DFT results

tetragonal STO (under uniaxial strain of +1% in the [001] direction) was studied in PET-OMat-S (machine-learned potential), where its lowest zone-centre optic mode frequency (negative when imaginary) equals -183.1 1/cm. Within MACE-MPA-0 (machine-learned potential), PbSn (R3̄m) (+3% (101̄0) biaxial strain, out-of-plane dimension fixed) is found to have a lowest zone-centre optic mode frequency (negative when imaginary) of 29.27 1/cm. Within Stillinger-Weber (force field), wurtzite cadmium sulphide ((0001)-plane biaxial strain: +3%) is found to have a lowest zone-centre optic mode frequency (negative when imaginary) of 94.81 1/cm. Within MACE-MPA-0 (machine-learned potential), Bi2Ga2Al2Se9 (Pbam) is found to have a lowest zone-centre optic mode frequency (negative when imaginary) of -97.93 1/cm. O₈Si₃Sn (Immm) was studied in PBE, where its lowest zone-centre optic mode frequency (negative when imaginary) equals -137.4 1/cm. Within SevenNet-l3i5 (machine-learned potential), AlNaPb (P4/nmm) is found to have a lowest zone-centre optic mode frequency (negative when imaginary) of -43.33 1/cm. Within PBE, Al₄AsPSb₂ (Pmm2) is found to have a lowest zone-centre optic mode frequency (negative when imaginary) of 64.42 1/cm. Within PET-MAD-S 1.6 (machine-learned potential), Zr2NbMo2C5 (I4/mmm) is found to have a lowest zone-centre optic mode frequency (negative when imaginary) of -47.13 1/cm.